Computed values

Calculations on Ba₄In₂N (I4₁/amd, tetragonal) with r²SCAN yield a logarithmic volume derivative of the magnetic moment of 0.23 and a K of 27.9 GPa.
With r²SCAN, we obtain for Ni₅Au (Cmmm, orthorhombic) a logarithmic volume derivative of the magnetic moment of 0.82 and a K of 202 GPa.